Computed values

We ran PET-OMat-S (machine-learned potential) on the (110) face of InPu [P4/mmm] (11.0 Å thick film) and found that its surface energy γ is 0.87 J/m².